Computed values

Task: estimate the HSE result for Au on B's site in zinc-blende BP in F-43m (with the pure elements as reservoirs) (remark: not checked against measurements).
Answer: formation energy ΔE_f with the Fermi level at the center of the bandgap 5.24 eV, most stable charge state with the Fermi level at midgap 0.00 e, defect formation energy ΔH_D,q (q = +2, E_F = E_V) 4.69 eV, defect formation energy ΔH_D,q (q = +1, E_F = E_V) 4.70 eV, defect formation energy ΔH_D,q (q = 0, E_F = E_V) 5.24 eV and defect formation energy ΔH_D,q (q = -1, E_F = E_V) 6.39 eV

Q: What does rev-vdW-DF2 with HSE06 band edges give for a Pb substitutional on In (PbIn) in zincblende indium(III) antimonide (chemical potentials referenced to the elemental phases) (remark: an unsure finite-size correction; not checked against measurements)?
A: The formation energy ΔE_f with the Fermi level at the center of the bandgap is 0.68 eV and the most stable charge state with the Fermi level at midgap is 1 e.

Q: What does HSE give for an As substitutional on Al (AsAl) in ordered Ga0.75Al0.25P in P-43m (ordered alloy, chemical potentials referenced to the elemental phases) (remark: not checked against measurements)?
A: The formation energy ΔE_f with the Fermi level at the center of the bandgap is 3.31 eV, the most stable charge state with the Fermi level at midgap is 1 e, the defect formation energy ΔH_D,q (q = +2, E_F = E_V) is 1.23 eV, the defect formation energy ΔH_D,q (q = +1, E_F = E_V) is 2.17 eV, the defect formation energy ΔH_D,q (q = 0, E_F = E_V) is 3.53 eV and the defect formation energy ΔH_D,q (q = -1, E_F = E_V) is 5.79 eV.

Task: estimate the rev-vdW-DF2 with HSE06 band edges result for Sr on Ti's site in tetragonal BaTiO3 in P4mm (with the pure elements as reservoirs) (remark: the perfect host is probably unstable at 0 K; not checked against measurements).
Answer: formation energy ΔE_f with the Fermi level at the center of the bandgap 4.96 eV and most stable charge state with the Fermi level at midgap -2 e

Q: What does r2SCAN with HSE06 band edges give for Ca on Al's site in MgAl2O4 spinel in Fd-3m (with the pure elements as reservoirs) (remark: not converged with the cell's size; not checked against measurements)?
A: The formation energy ΔE_f with the Fermi level at the center of the bandgap is 2.61 eV and the most stable charge state with the Fermi level at midgap is -1 e.

Q: What does HSE give for a Gd substitutional on Zn (GdZn) in ordered Mg0.5Zn0.5O in Pmc21 (ordered alloy, chemical potentials referenced to the elemental phases) (remark: the guest's 4f shell is frozen; not checked against measurements)?
A: The formation energy ΔE_f with the Fermi level at the center of the bandgap is -4.15 eV, the most stable charge state with the Fermi level at midgap is 1 e and the defect formation energy ΔH_D,q (q = +1, E_F = E_V) is -6.09 eV.

Q: What does HSE give for a Li interstitial (Li_i) in ordered Hf0.5Zr0.5O2 in P21 (ordered alloy, chemical potentials referenced to the elemental phases) (remark: a lower state may be missing; not checked against measurements)?
A: The formation energy ΔE_f with the Fermi level at the center of the bandgap is -0.55 eV, the most stable charge state with the Fermi level at midgap is 1 e, the defect formation energy ΔH_D,q (q = +1, E_F = E_V) is -3.42 eV and the defect formation energy ΔH_D,q (q = 0, E_F = E_V) is 1.69 eV.

Q: What does r2SCAN+rVV10 with HSE06 band edges give for a Co interstitial (Co_i) in 2H-molybdenum ditelluride in P63/mmc (chemical potentials referenced to the elemental phases) (remark: a lower state may be missing; not checked against measurements)?
A: The formation energy ΔE_f with the Fermi level at the center of the bandgap is 1.43 eV and the most stable charge state with the Fermi level at midgap is 0.00 e.

Task: estimate the r2SCAN+rVV10 with HSE06 band edges result for a Pt substitutional on Mo (PtMo) in rhombohedral molybdenum disulphide (chemical potentials referenced to the elemental phases) (remark: not checked against measurements).
Answer: formation energy ΔE_f with the Fermi level at the center of the bandgap 4.98 eV and most stable charge state with the Fermi level at midgap -1 e

Q: What does rev-vdW-DF2 with HSE06 band edges give for a Rh substitutional on Zr (RhZr) in ordered PbZr0.5Ti0.5O3 in R3m (chemical potentials referenced to the elemental phases) (remark: not checked against measurements)?
A: The formation energy ΔE_f with the Fermi level at the center of the bandgap is 7.85 eV and the most stable charge state with the Fermi level at midgap is -1 e.

Q: What does HSE give for a Co interstitial (Co_i) in ferroelectric lithium tantalate in R3c (chemical potentials referenced to the elemental phases) (remark: a lower state may be missing; a hybrid suits this metal reservoir poorly; not checked against measurements)?
A: The formation energy ΔE_f with the Fermi level at the center of the bandgap is -0.62 eV, the most stable charge state with the Fermi level at midgap is 2 e, the defect formation energy ΔH_D,q (q = +4, E_F = E_V) is -9.38 eV, the defect formation energy ΔH_D,q (q = +3, E_F = E_V) is -8.40 eV, the defect formation energy ΔH_D,q (q = +2, E_F = E_V) is -6.05 eV and the defect formation energy ΔH_D,q (q = +1, E_F = E_V) is -2.16 eV.

Task: estimate the rev-vdW-DF2 with HSE06 band edges result for a Na substitutional on Al (NaAl) in ordered In0.25Al0.75P in P-43m (ordered alloy, chemical potentials referenced to the elemental phases) (remark: not checked against measurements).
Answer: formation energy ΔE_f with the Fermi level at the center of the bandgap 2.96 eV and most stable charge state with the Fermi level at midgap -2 e